First-principles data

Q: What does DFT-r2SCAN give for the Cl–Na complex (Cl_Te–Na_Cd) in CdTe (charge 0) (remark: such values missed their lab check, which had only other elements)?
A: The initial-state EB(defective) − EB(pristine) for Cd 3d, averaged over 3 atoms 3.4 Å from the defect center is 0.25 eV, the initial-state EB(defective) − EB(pristine) for Te 3d, averaged over 3 atoms 3.9 Å from the defect center is -0.45 eV, the initial-state EB(defective) − EB(pristine) for Te 3d, averaged over 5 atoms 4.7 Å from the defect center is 0.09 eV, the initial-state EB(defective) − EB(pristine) for Te 3d, averaged over 3 atoms 5.4 Å from the defect center is 0.12 eV and the initial-state EB(defective) − EB(pristine) for Cd 3d, averaged over 2 atoms 6.3 Å from the defect center is -0.14 eV.